DFT results

According to HSE06, intermetallic SrIrPd [Imma, #74] has an enthalpy of formation of -0.46 eV atom⁻¹.